r2SCAN+rVV10 gives the reaction P-O + HF → P-F + H-O of one molecule with one P-O bond in phosphosilicate glass with one P to eight Si (modelled as Si32P4O74) (at one 1.56 Å bond picked as typical, with the attacked P bonded to 4 O, and the leaving O to 1 P and 1 Si at an angle of 143° to the bond, with the molecule beside it, before it reacts) (remark: the glass is a bond-switching model) a Bader charge on P at the site of attack of 3.79 e, a QTAIM charge of the leaving O atom of -1.60 e, a Bader charge on the F atom of the molecule of -0.81 e and a net Bader charge on the transferring H of 0.76 e.